Q: What does DFT-HSE06 give for Cr2GdGe2 (I4/mmm)?
A: The aggregate compressional wave velocity V_P is 4.803 km/s, the polycrystalline transverse sound velocity is 2.848 km/s and the Debye temperature derived from elastic moduli is 353.0 K.